SnV2(110) (I4/mmm, no. 139) (9.1 Å film) was studied in DFT-LDA, where its work function φ equals 4.48 eV.
Tantalum replacing titanium (site 2 of 2) in Bi4Ti3Ca (Fmmm, no. 69) (1 in 12) was studied in HSE06 hybrid DFT, where its electronic density of states near the Fermi level (within about 0.4 eV) equals 0.283 states/eV per atom.
Within r²SCAN+rVV10, CoRu4Mo(11-20) (P-6m2, no. 187) (6.7 Å film) is found to have a work function φ of 4.39 eV.
NiScP (Pnma, no. 62) was studied in HSE06 hybrid DFT, where its calculated electronic band gap equals 0.00 eV.